Computed values

TmPtSi (space group Pnma) by r²SCAN => K_0 149 GPa
ZnPt3O6 (space group Cmmm) by r²SCAN => K_0 221 GPa
Ba2MgPd3Sn4 (space group P-4m2) by r²SCAN => K_0 65 GPa
ZnCoMnF6 (space group P-31c) by r²SCAN+U => K_0 98 GPa
LaMg11Zn (space group C2/m) by r²SCAN => K_0 42 GPa
Gd7CoI12 (space group P1) by r²SCAN+rVV10 => K_0 24 GPa
Ti5O2 (space group C2/c) by r²SCAN => K_0 177 GPa
Sc4Ir5Ga (space group P4/mmm) by r²SCAN => K_0 191 GPa
CsAgF3 (space group I4/mcm) by r²SCAN => K_0 45 GPa
FeIn3Ti2O10 (space group P21) by r²SCAN+U => K_0 195 GPa
BaAu2SnSb (space group I-4m2) by r²SCAN+rVV10 => K_0 70 GPa
C9H11ClN2O (space group P-1) by r²SCAN+rVV10 => K_0 14 GPa